Simulation summary

Q: What does DFT-r2SCAN give for a 2D sheet of AlGeTe$_3$?
A: The calculated width of the largest electronic gap close to E$_F$ is 1.629 eV and the calculated occupied-unoccupied gap is 1.629 eV.

Q: What does DSH give for substitutional vanadium on the Ge site in tetragonal germanium disulfide in P4$_2$/nmc, tetragonal (1 of 8 replaced)?
A: The calculated width of the largest electronic gap close to E$_F$ is 2.331 eV, the calculated occupied-unoccupied gap is 2.331 eV, the net spin magnetization integrated over the cell is 1 Bohr magnetons and the highest spin magnetic moment among all atomic sites is 1.125 Bohr magnetons.
Experimentally, undoped GeS2 (phase not stated) has a band gap of 3.4 eV.

Q: What does DFT-HSE06 give for substitutional Pd on the Ge site (Pd$_{\mathrm{Ge}}$) in cadmium germanium phosphide chalcopyrite (x_Pd = 10%)?
A: The calculated width of the largest electronic gap close to E$_F$ is 0.818 eV and the calculated occupied-unoccupied gap is 0.089 eV.
Experimentally, undoped CdGeP2 (I-42d) has a band gap of 1.8 eV.

Task: estimate the DFT-HSE06 result for substitutional P on the Se site (P$_{\mathrm{Se}}$) (next to 1 Ca, 4 Mg and 1 Mn) in orthorhombic CaMg$_2$MnSe$_4$ in Fmmm, orthorhombic (1 of 16 replaced).
Answer: calculated width of the largest electronic gap close to E$_F$ 1.093 eV, calculated occupied-unoccupied gap 0.707 eV, net spin magnetization integrated over the cell 1 Bohr magnetons and highest spin magnetic moment among all atomic sites 4.555 Bohr magnetons

Q: What does WC give for Pb substituting for Fe in LiLa2FeO6 in R-3 (1 in 4) (remark: not the ground state)?
A: The calculated width of the largest electronic gap close to E$_F$ is 0.788 eV and the calculated occupied-unoccupied gap is 0.000 eV.

Task: estimate the DFT-HSE06 result for tetragonal CdZnSi$_2$P$_4$ in I-4, tetragonal.
Answer: calculated width of the largest electronic gap close to E$_F$ 2.124 eV and calculated occupied-unoccupied gap 2.124 eV

Q: What does r2SCAN50 give for the neutral H interstitial (H$_{\mathrm{i}}$) in triclinic RbAuS$_2$O$_8$ in P-1, triclinic (36-atom host supercell) (remark: doubtful)?
A: The calculated width of the largest electronic gap close to E$_F$ is 5.730 eV.

Task: estimate the DD-r2SCANH result for substitutional S on the Se site (S$_{\mathrm{Se}}$) (site 3 of 4) in monoclinic silicon diselenide in P2$_1$/c, monoclinic (1 of 32 replaced).
Answer: calculated width of the largest electronic gap close to E$_F$ 3.773 eV and calculated occupied-unoccupied gap 3.773 eV
As measured, undoped SiSe2 (phase not stated) has a band gap of 2.4 eV.

Q: What does r2SCAN+D3(BJ) give for monoclinic CsRb$_4$F$_5$ in C2/m, monoclinic?
A: The calculated width of the largest electronic gap close to E$_F$ is 6.357 eV and the calculated occupied-unoccupied gap is 6.357 eV.

Q: What does DD-r2SCANH give for a neutral Li interstitial in EuCl2 in Pnma (24-atom cell)?
A: The calculated width of the largest electronic gap close to E$_F$ is 2.198 eV, the calculated occupied-unoccupied gap is 1.049 eV, the net spin magnetization integrated over the cell is 57 Bohr magnetons and the highest spin magnetic moment among all atomic sites is 7.039 Bohr magnetons.

Q: What does SCC-DFTB (tight binding) give for M-carbon (C)?
A: The calculated width of the largest electronic gap close to E$_F$ is 6.201 eV and the calculated occupied-unoccupied gap is 6.201 eV.
In experiments on C (diamond, Fd-3m), the band gap is 5.5 eV (298 K).

Task: estimate the DFT-HSE06 result for neutral Si on the C site (Si$_{\mathrm{C}}$) in tetragonal RbLaSiC$_4$N$_8$ in I-4, tetragonal (30-atom host supercell).
Answer: calculated width of the largest electronic gap close to E$_F$ 4.377 eV and calculated occupied-unoccupied gap 4.377 eV

Q: What does DFT-r2SCAN give for substitutional Ni on the Al site (Ni$_{\mathrm{Al}}$) (6-fold site) in monoclinic CaAl$_2$SiO$_6$ in Cc, monoclinic (1 of 8 replaced)?
A: The calculated width of the largest electronic gap close to E$_F$ is 2.674 eV and the calculated occupied-unoccupied gap is 0.658 eV.

Task: estimate the GAM result for rhombohedral YTlSeTe in R3m, rhombohedral.
Answer: calculated width of the largest electronic gap close to E$_F$ 0.931 eV and calculated occupied-unoccupied gap 0.931 eV

Q: What does WC give for neutral Se on the Rh site (Se$_{\mathrm{Rh}}$) in rhombohedral NaRhSe$_2$ in R-3m, rhombohedral (28-atom host supercell)?
A: The calculated width of the largest electronic gap close to E$_F$ is 0.566 eV and the calculated occupied-unoccupied gap is 0.000 eV.

Task: estimate the HSE06+D3(BJ) result for neutral interstitial Ga (Ga$_{\mathrm{i}}$) in triclinic Ga$_8$Te$_3$SeS$_4$ in P1, triclinic (32-atom host supercell).
Answer: calculated width of the largest electronic gap close to E$_F$ 1.458 eV and calculated occupied-unoccupied gap 0.000 eV